VAu4 (I4/m) by GGA-PBE -> elastic shear modulus 38.9 GPa, modulus of elasticity 107 GPa
Al$_{12}$Mg$_{12}$Na$_{5}$ (I$\bar{4}$3m) by GGA-PBEsol -> atomic volume 20.6 Å3/atom
SiPN$_{3}$ (Cm) by r²SCAN -> density 3.04 g/cm^3, energy above the convex hull of competing phases 59 meV per atom, E$_{coh}$ per atom 5.25 eV atom⁻¹
MoLu$_{3}$Sm$_{3}$Te$_{2}$ (P$\bar{6}$2m) by GGA-PBEsol -> formation energy -0.63 eV atom⁻¹
BeGa2S4 (Pnma) by r2SCANh -> calculated electronic band gap 3.07 eV
CrAs$_{2}$O$_{7}$ (P1) by DFT-LDA -> TDDFT reflectance at 58.4 nm 10.9 %, TDDFT reflectance at 30.4 nm 0.59 %, attenuation length at a wavelength of 58.4 nm from time-dependent DFT 7.2 nm, attenuation length at a wavelength of 30.4 nm from time-dependent DFT 21.7 nm
Sn$_{2}$Ca$_{3}$NaK (R3m) by r²SCAN -> net spin moment 0.00 μ_B/atom
BiAuCs$_{2}$ (Cmcm), start: r²SCAN by G0W0@r2SCAN -> minimum direct G0W0 band gap (r2SCAN starting point) 1.82 eV, E$_{g}$,dir − E$_{g}$ (G0W0 on r2SCAN) 0.00 eV